DFT results

Na₂PbMnBr₆ (R3), neutral lead on the bromine site (site 2 of 2), 30 atoms per supercell / vdW-DF2 / net spin magnetization integrated over the cell: 14 μ_B / largest local spin magnetic moment μ_spin: 4.353 μ_B
Hf₃NbCN₂ (Imm2), (010)-oriented surface, 11.3 Å thick layer / GAM / E_vac − EF: 3.14 eV